DFT results

Calculations on the band of the bend of CH bonded to two C and Hf (the 6th highest in wavenumber of 6 such; 6 modes per cell) at the reacting site after the step O-H* + HfCp2Cl2 → O-Hf(C5H5)2Cl* + HCl on α-cristobalite SiO2(101) surface with 4.9 single silanol groups per nm² (slab model with a cell area of 1.6 nm²) with DFT (PBEsol) (remark: not checked against measurements; the product may have lower forms) yield an infrared intensity per cell for polarization perpendicular to the surface of 35 km/mol.